DFT results

reduced-density amorphous InGaZnO₄ (ρ = 5.24 g cm⁻³), O atom (bonded to 2 In, 1 Ga and 1 Zn; 2.78 Å from the defect) at an O vacancy holding one H (charge +1; as H on metal; the missing O was bonded to 1 In, 1 Ga and 1 Zn; nearest metals Zn at 1.8 Å, In at 2.0 Å, Ga at 2.8 Å, Zn at 3.0 Å and Zn at 3.3 Å) by DFT-r2SCAN (remark: not checked against measurements; a learned potential made the glass; the structure isn't a minimum in HSE06; without the cell's charged background, about 0.2 eV higher per unit of positive charge; with the core hole its sign may differ) → O 1s binding energy shift in the initial-state approximation, relative to the O mean in the pristine film 0.29 eV, initial-state chemical shift of the O 1s XPS binding energy from the same atom's defect-free value 0.19 eV
a-Ga₂O₃, O atom (bonded to 3 Ga; 3.18 Å from the defect) at an O vacancy holding two H (charge 0; as two H on metals; the missing O was bonded to 4 Ga; nearest metals Ga at 1.8 Å, Ga at 2.1 Å, Ga at 2.2 Å, Ga at 2.3 Å and Ga at 3.2 Å) by DFT-r2SCAN (remark: not checked against measurements; a learned potential made the glass; with the core hole its sign may differ) → O 1s binding energy shift in the initial-state approximation, relative to the O mean in the pristine film 0.40 eV, initial-state chemical shift of the O 1s XPS binding energy from the same atom's defect-free value 0.15 eV
amorphous ternary oxide containing gallium and zinc in a mole ratio of 2 to 1, O atom (bonded to 2 Ga and 2 Zn; to 2 Ga and 1 Zn without the defect; 3.72 Å from the defect) at interstitial H (charge +1; as a hydroxyl; nearest metals Zn at 2.3 Å, Ga at 2.4 Å, Zn at 2.6 Å, Zn at 2.8 Å and Ga at 3.1 Å) by DFT-r2SCAN (remark: not checked against measurements; a learned potential made the glass; without the cell's charged background, about 0.2 eV higher per unit of positive charge; with the core hole its sign may differ) → O 1s binding energy shift in the initial-state approximation, relative to the O mean in the pristine film 0.61 eV, initial-state chemical shift of the O 1s XPS binding energy from the same atom's defect-free value 0.19 eV
a-InGaZnO (In:Ga:Zn = 1:1:2), O atom (bonded to 1 In, 1 Ga and 1 Zn; 3.01 Å from the defect) at an O vacancy (charge 0; the missing O was bonded to 2 In and 2 Zn; nearest metals Zn at 1.7 Å, In at 2.2 Å, In at 2.6 Å, Zn at 3.0 Å and Ga at 3.1 Å) by DFT-r2SCAN (remark: not checked against measurements; a learned potential made the glass; with the core hole its sign may differ) → O 1s binding energy shift in the initial-state approximation, relative to the O mean in the pristine film 0.20 eV, initial-state chemical shift of the O 1s XPS binding energy from the same atom's defect-free value 0.60 eV
a-InGaZnO (In:Ga:Zn = 1:2:1), O atom (bonded to 2 In, 1 Ga and 1 Zn; to 1 In, 1 Ga and 1 Zn without the defect; 2.32 Å from the defect) at an O vacancy holding two H (charge 0; as two H on metals; the missing O was bonded to 1 In, 2 Ga and 1 Zn; nearest metals Zn at 1.9 Å, Ga at 2.0 Å, In at 2.2 Å, Ga at 3.0 Å and Ga at 3.2 Å) by DFT-r2SCAN (remark: not checked against measurements; a learned potential made the glass; includes a lasting rearrangement of the glass; with the core hole its sign may differ) → O 1s binding energy shift in the initial-state approximation, relative to the O mean in the pristine film -0.27 eV, initial-state chemical shift of the O 1s XPS binding energy from the same atom's defect-free value 0.29 eV
amorphous In-Zn oxide (In:Zn = 5:1), O atom (bonded to 3 In and 1 Zn; 2.61 Å from the defect) at interstitial H (charge -1; as H on metal; nearest metals In at 1.9 Å, In at 1.9 Å, In at 2.1 Å, In at 3.0 Å and In at 3.2 Å) by DFT-r2SCAN (remark: not checked against measurements; a learned potential made the glass; usually not the lowest form at this charge; without the cell's charged background, about 0.2 eV higher per unit of positive charge; with the core hole its sign may differ) → O 1s binding energy shift in the initial-state approximation, relative to the O mean in the pristine film 0.33 eV, initial-state chemical shift of the O 1s XPS binding energy from the same atom's defect-free value 0.02 eV
amorphous ternary oxide containing gallium and zinc in a mole ratio of 1 to 5, O atom (bonded to 4 Zn; 2.61 Å from the defect) at an O vacancy (charge 0; the missing O was bonded to 4 Zn; nearest metals Zn at 1.5 Å, Zn at 1.6 Å, Zn at 2.3 Å, Zn at 2.4 Å and Zn at 3.6 Å) by DFT-r2SCAN (remark: not checked against measurements; a learned potential made the glass; with the core hole its sign may differ) → O 1s binding energy shift in the initial-state approximation, relative to the O mean in the pristine film 0.20 eV, initial-state chemical shift of the O 1s XPS binding energy from the same atom's defect-free value -0.14 eV
amorphous ternary oxide containing indium and gallium in a mole ratio of 3 to 1, O atom (bonded to 4 In; 2.92 Å from the defect) (the lower in shift of 2 such) at an O vacancy holding two H (charge +2; as one H on metal and a hydroxyl; the missing O was bonded to 3 In; nearest metals In at 1.8 Å, In at 2.2 Å, In at 2.3 Å, In at 3.7 Å and In at 3.7 Å) by DFT-r2SCAN (remark: not checked against measurements; a learned potential made the glass; without the cell's charged background, about 0.2 eV higher per unit of positive charge; with the core hole its sign may differ) → O 1s binding energy shift in the initial-state approximation, relative to the O mean in the pristine film 0.14 eV, initial-state chemical shift of the O 1s XPS binding energy from the same atom's defect-free value 0.27 eV